Calculated properties

Sc<sub>2</sub>Ni<sub>2</sub>SnTe (#115) by r2SCAN+rVV10 → rigidity modulus 72 GPa, Young's modulus 177 GPa
Ni3InN (Pm-3m) by r²SCAN → rigidity modulus 72 GPa, Young's modulus 194 GPa
ScSbS<sub>3</sub> (#62) by r²SCAN → rigidity modulus 21 GPa, Young's modulus 51 GPa
ZrW<sub>2</sub>N<sub>4</sub> (#164) by r²SCAN → rigidity modulus 41 GPa, Young's modulus 108 GPa
Er<sub>3</sub>Ni<sub>2</sub>Sb<sub>3</sub>O<sub>14</sub> (#5) by r2SCAN+U → rigidity modulus 103 GPa, Young's modulus 260 GPa
Hf<sub>4</sub>RhN<sub>2</sub> (#139) by PBEsol → rigidity modulus 87 GPa, Young's modulus 229 GPa
ZrN (R-3m) by r²SCAN → rigidity modulus 162 GPa, Young's modulus 403 GPa; vs experiment: ZrN (NaCl type, Fm-3m): shear modulus = 159 GPa; ZrN (fcc, Fm-3m): Young's modulus = 510 GPa
Nb<sub>2</sub>N (#60) by r²SCAN → rigidity modulus 141 GPa, Young's modulus 360 GPa
InSbO<sub>4</sub> (#109) by r²SCAN → rigidity modulus 74.8 GPa, Young's modulus 198 GPa
trirutile Cr<sub>2</sub>MoO<sub>6</sub> by r2SCAN+U → rigidity modulus 109 GPa, Young's modulus 282 GPa
VO(AsO<sub>4</sub>) (#9) by r2SCAN+U → rigidity modulus 37 GPa, Young's modulus 90 GPa
Mg5Te4S (I-4m2) by r2SCAN+rVV10 → rigidity modulus 14 GPa, Young's modulus 38 GPa
Sr4Pt6O19 (I23) by PBEsol → rigidity modulus 39 GPa, Young's modulus 105 GPa
CsGaP<sub>2</sub> (#4) by r²SCAN → rigidity modulus 21 GPa, Young's modulus 52 GPa
K<sub>2</sub>(NO<sub>3</sub>)(N<sub>3</sub>) (#29) by r2SCAN+rVV10 → rigidity modulus 15 GPa, Young's modulus 38 GPa
HgZnGeS4 (I-4) by r²SCAN → rigidity modulus 21 GPa, Young's modulus 54 GPa
ThH2S (Pmmn) by r²SCAN → rigidity modulus 47 GPa, Young's modulus 117 GPa
La<sub>2</sub>BiV<sub>2</sub>O<sub>8</sub>(AsO<sub>4</sub>) (#15) by r²SCAN → rigidity modulus 37.6 GPa, Young's modulus 102 GPa
Li2Ca(O2)2 (C2/m) by r2SCAN+rVV10 → rigidity modulus 38 GPa, Young's modulus 101 GPa
Sc<sub>5</sub>GeSe<sub>5</sub> (#12) by r²SCAN → rigidity modulus 50 GPa, Young's modulus 123 GPa
Na3SbTe3 (R3c) by r2SCAN+rVV10 → rigidity modulus 10 GPa, Young's modulus 25 GPa
CaB<sub>3</sub>C<sub>3</sub> (#155) by r²SCAN → rigidity modulus 58 GPa, Young's modulus 152 GPa
Nb3TeIBr3Cl3 (P3m1) by r2SCAN+rVV10 → rigidity modulus 14 GPa, Young's modulus 36 GPa
CsDySb2Se5 (Pnma) by r2SCAN+rVV10 → rigidity modulus 16 GPa, Young's modulus 42 GPa
TiAlGe (#63) by r²SCAN → rigidity modulus 84 GPa, Young's modulus 203 GPa
KNaAl<sub>2</sub>Sb<sub>8</sub> (#31) by r2SCAN+rVV10 → rigidity modulus 17 GPa, Young's modulus 42 GPa
ScBeSi (#194) by r2SCAN+rVV10 → rigidity modulus 90 GPa, Young's modulus 211 GPa
CsFe<sub>2</sub>As<sub>2</sub> (#139) by r²SCAN → rigidity modulus 25 GPa, Young's modulus 61 GPa
Ag<sub>2</sub>BeGeO<sub>4</sub> (#82) by r²SCAN → rigidity modulus 32 GPa, Young's modulus 90 GPa
Zn<sub>7</sub>(CN<sub>2</sub>)<sub>6</sub>(OH)F (#8) by r2SCAN+rVV10 → rigidity modulus 14 GPa, Young's modulus 39 GPa
PbSn<sub>2</sub>GeTe<sub>4</sub> (#8) by r2SCAN+rVV10 → rigidity modulus 22 GPa, Young's modulus 54 GPa
BiSb<sub>3</sub>I<sub>2</sub> (#12) by r2SCAN+rVV10 → rigidity modulus 13 GPa, Young's modulus 31 GPa